Calculated properties

Pd4Ni2Si3 [Amm2], (010) surface, 10.6 Å film by DFT-PBE → work function 4.58 eV
monoclinic Ge1 Li2 Se3 [Cc] by AM05 → electron band mass 0.39 m_e